Computed values

Ga4SbP3 (P-43m) by PBE => V/N 23 Å³ per atom
TaNbC2 (P-6m2) by LDA => density of states within about 0.4 eV of the Fermi energy 0.428 states/eV per atom
trigonal MnCl3 (P3212, No. 153), 2D form, 1-layer slab by HSE06 (remark: not the ground state) => E_vac − E_CBM 6.3 eV
triclinic Li6Sb2Se3S3 (P1, No. 1) by PET-OMat-S (machine-learned potential) => bulk modulus K 20 GPa
monoclinic AlTaO4(010) surface (C2/c, No. 15), 5.0 Å slab by PBE => E_vac − E_VBM 6.8 eV
KCl, (001) film, about 12 Å thick by HSE06 => calculated band gap 6.2 eV
rock-salt SnP (Fm-3m), neutral H interstitial, 32-atom cell by PBEsol => density of states within about 0.4 eV of the Fermi energy 0.326 states/eV per atom
monoclinic SrCrO4 (P21/c, No. 14) by PBEsol => heat of formation -2.5 eV/atom [observed: formation enthalpy -1435 kJ/mol, or -2.479 eV/atom (monoclinic)]
WO3 (Pm-3m), neutral W vacancy, 32-atom cell by PBE => total spin moment per cell 6 μ_B, largest atomic spin magnetic moment 0.800 μ_B
rhombohedral Bi2SSeTe (R3m, No. 160) by PBE+D3(BJ) => unit-cell parameter a 4.167 Å, unit cell dimension c 28.55 Å, calculated density 7.619 g/cc, mean nearest-neighbour (NN) spacing 2.946 Å, average layer-to-layer distance 9.515 Å
4H-Cu (P63/mmc), (0001) surface, 10.5 Å film by PET-OMat-S (machine-learned potential) => surface energy σ 1.4 J/m^2 [observed: Cu (Fm-3m): mean surface energy 1.72 J/m² (polycrystal)]
monoclinic Ge3SSeTe(010) surface (Cm, No. 8), 8.0 Å slab by PBE => surface energy σ 0.2 J/m^2
Hf3TiS8 (P2/m), neutral S vacancy (site 2 of 3), 24-atom cell by rev-vdW-DF2 => total spin moment per cell 1.983 μ_B, largest atomic spin magnetic moment 0.638 μ_B
rhombohedral ScAlO3(11-20) surface (R-3, No. 148), 5.0 Å slab by SevenNet-l3i5 (machine-learned potential) => surface energy σ 1.3 J/m^2
cubic PtCdPb(110) surface (F-43m, No. 216), 11.5 Å slab by PBE (remark: doubtful: it includes the strain energy of another functional's geometry) => surface energy σ 0.6 J/m^2
orthorhombic VPtNi(010) surface (Imm2, No. 44), 9.1 Å slab by PW91 => density of states within about 0.2 eV of the Fermi energy 1.315 states/eV per atom
HfTiSi4 (P21/m), neutral Hf-on-Ti antisite, 24-atom cell, from the pure elements by r2SCAN (remark: doubtful: it includes the strain energy of another functional's geometry) => defect formation enthalpy ΔHf 0.1 eV
Hf2SSeTe2 (P3m1), neutral F interstitial, 24-atom cell, from the pure elements by PET-MAD-S 1.6 (machine-learned potential) (remark: doubtful: it includes the strain energy of another functional's geometry) => defect formation enthalpy ΔHf -2.5 eV
monoclinic InGa3P2Sb2 (Cm, No. 8) by PBEsol (remark: doubtful: the gap is so narrow that the bands may be crossed or inverted) => calculated band gap 0.1 eV
monoclinic W3Te5S (Cm, No. 8) by rev-vdW-DF2 => mean S–neighbor distance (3 nearest neighbors) 2.415 Å, mean Te–neighbor distance (3 nearest neighbors) 2.740 Å
tetragonal BaCaZr2O6 (I-42m, No. 121) by rSCAN => calculated band gap 4.3 eV
WMoAs2I2, sheet by revPBE => density of states within about 0.4 eV of the Fermi energy 0.451 states/eV per atom
orthorhombic ScNb2VB4 (Amm2, No. 38) by PBEsol (remark: doubtful: it includes the strain energy of another functional's geometry) => heat of formation -0.7 eV/atom
rhombohedral Mo2N (R-3m, No. 166) by PBEsol (remark: doubtful: it includes the strain energy of another functional's geometry) => heat of formation -0.4 eV/atom [observed: Mo2N (phase not stated): formation enthalpy -19.5 kcal/mol (298 K)]
rhombohedral Ba2N(11-20) surface (R-3m, No. 166), 9.9 Å slab by r2SCAN (remark: doubtful: it includes the strain energy of another functional's geometry) => surface energy σ 0.3 J/m^2
rhombohedral Sr5Al9 (R-3m, No. 166) by PET-MAD-S 1.6 (machine-learned potential) => heat of formation -0.3 eV/atom
rhombohedral Zr5CN4 (R-3m, No. 166) by PBEsol => density of states within about 0.4 eV of the Fermi energy 0.285 states/eV per atom
Sc2In2Al3N7 (R3m) by PBEsol => heat of formation -1.0 eV/atom
NbWS4 (P-6m2), neutral Li interstitial, 24-atom cell by PBE+D3(BJ) => largest displacement magnitude among host-lattice atoms 0.087 Å
Sn2Si3Ge5 (Cm), Sb substituting for Sn (site 1 of 2), 1 in 6 by rVV10 (remark: doubtful: it includes the strain energy of another functional's geometry) => substitutional energy 0.2 eV
GaAlN2 (Pmn21) by HSE06@PBE => calculated minimum vertical band gap 4.036 eV
hexagonal Ti5Ga4 (P63/mcm, No. 193) by r2SCAN (remark: doubtful: the average over energy may be far from the value at the Fermi level itself, and can even change the other way) => density of states within about 0.4 eV of the Fermi energy 0.986 states/eV per atom